Computed values

In dangling bond (backed by two P and one O) with added OH near the interface of Al2O3 on In-terminated InP(001), 0.4 Å into the InP from interface 1, the upper cation-terminated (001) face of InP against Al2O3
functional: HSE06
remark: one site in one model; shallow levels aren't counted; a lower structure may be missing; the passivant also bonds to other atoms
stable charge across the gap of InP: 0.00 e